trigonal Ga1 O8 S2 Tl1 (space group P-3) by r²SCAN -> magnetic moment 0.00 μB per atom
tetragonal Sb1 Th1 Zr1 (space group I4/mmm) by r2SCAN+rVV10 -> density 9.18 g/cm³, energy above competing phases -47 meV/atom, cohesive energy 5.84 eV/atom, states at Fermi level 0.72 per eV per atom
AlCl3 (space group C2/m) by rev-vdW-DF2 -> calculated least direct gap 5.09 eV
triclinic Au2 Cl5 Cs2 (space group P-1) by r²SCAN -> lowest plasma frequency of any direction 0.01 eV, resistivity times mean free path 113.9 10⁻¹⁶ Ω m²
rhombohedral As3 Ca2 Li3 Mg1 (space group R3m) by r2SCAN+rVV10 -> volume 20.1 Å³ per atom
orthorhombic Na2 Ni1 O2 (space group Immm) by HSE -> calculated band gap 3.30 eV
orthorhombic Ag1 Hg1 Rb1 S2 (space group Cmme) by r2SCAN, of the electrons alone -> birefringence 0.231, refractive index 2.300
triclinic O9 Y2 Zr3 (space group P1) by r²SCAN -> formation energy -3.77 eV per atom